## Mg4S3Te (space group Pm), +2.25% uniaxial strain along [010]
SCAN results
orientationally averaged effective hole mass (harmonic average): 0.747 m_e